Within transition-state theory on optB88-vdW//r2SCAN+rVV10, the reaction Ru(tmm)(CO)3 → Ru(tmm)(CO)3* (between the inhibitors; Ru(tmm)(CO)3 = tricarbonyl(trimethylenemethane)ruthenium) at a full inhibitor layer of (tert-butyl)(dimethylamino)dimethylsilane (bound by SiMe2(tBu)(NMe2) → SiC8H20N* + ½ H2; 1.9 per nm²) on bare Ru(0001) (1.57 nm² cell, gas at 10 Pa) (remark: not checked against measurements; from a constrained structure, not a true saddle; the inhibitors move aside, over an unknown barrier; the top may be a constrained point on the way into the layer; with estimated vibrations) is found to have a log10 of the first-order rate constant for reaction of the adsorbed species, in s⁻¹, at 250 °C of -1.3.